Al(N(CH3)2)2(acac) adsorbate on the (Al,Rh)-terminated RhAl(110) slab, acac: acetylacetonate
functional: rev-vdW-DF2
remark: this method missed its lab check
adsorption energy (negative if bound): -2.29 eV
formation energy (against Al(s), CH4(g), H2O(g), NH3(g) and H2(g)): 4.51 eV

PhSH adsorbed on TiN(111), with a full layer of O in the places of the next N, coverage 1.08 × 10¹⁴ cm⁻², molecular state
functional: r²SCAN+rVV10
remark: not checked against measurements; an idealized termination
adsorption energy (negative if bound): -0.68 eV

HF adsorbed on Si-terminated NbSi2(10-12)
functional: r²SCAN+rVV10//rev-vdW-DF2
remark: the same calculation in rev-vdW-DF2 missed its lab check
adsorption energy (negative if bound): -0.24 eV

Zr(NMe2)4 adsorbed on Ge(100)-(2×1), with one H on each dimer atom, coverage 0.78 per nm², intact
functional: r²SCAN+rVV10
remark: not checked against measurements
adsorption energy (negative if bound): -0.71 eV

WF6 adsorbed on hydroxylated monoclinic HfO2(-111), with 2.3 terminal OH and 2.3 bridging OH per nm², coverage 0.76 per nm², intact
functional: ωB97M-V//r²SCAN+rVV10
remark: not checked against measurements
adsorption energy (negative if bound): -2.71 eV

Hf(NMe2)4 adsorbed on bare MgO(100), coverage 0.71 per nm², intact
functional: r²SCAN+rVV10
remark: not checked against measurements
adsorption energy (negative if bound): -1.88 eV

NH3 adsorbed on the bare (110) facet of Cu, coverage 0.93 × 10¹⁴ cm⁻², molecular state
functional: rev-vdW-DF2
remark: the same calculation in r2SCAN+rVV10 missed its lab check
adsorption energy (negative if bound): -0.88 eV

Si(OEt)4 adsorbed on Ru(0001), with a full layer of H in fcc hollows, coverage 0.99 × 10¹⁴ cm⁻², molecular state
functional: r²SCAN+rVV10
remark: not checked against measurements
adsorption energy (negative if bound): -0.99 eV

BH3 adsorbed on the Ir (211) facet
functional: RPBE//rev-vdW-DF2
remark: the same calculation in rev-vdW-DF2 missed its lab check; some starts fell apart, so it may be short-lived
adsorption energy (negative if bound): -1.85 eV

SF6 on mixed F/NH-terminated β-Si3N4(0001), 6.0 F and 6.0 NH per nm², coverage 0.67 × 10¹⁴ cm⁻², molecular state
functional: ωB97M-V//r²SCAN+rVV10
remark: not checked against measurements
adsorption energy (negative if bound): -0.30 eV

SiH3OH* on Si-terminated t-WSi2(112)
functional: optB88-vdW//rev-vdW-DF2
remark: the same calculation in rev-vdW-DF2 missed its lab check
adsorption energy (negative if bound): -0.61 eV
formation energy (against H2O(g), SiH4(g) and H2(g)): -1.29 eV

AlMeCl2 adsorbed on Si(100)-(2×1), with one OH and one H on each dimer, and every OH on the same side of the row, coverage 0.85 per nm², intact
functional: HSE06-D3//r²SCAN+rVV10
remark: not checked against measurements; counts from the monomer, though the vapour can be largely dimers
adsorption energy (negative if bound): -1.88 eV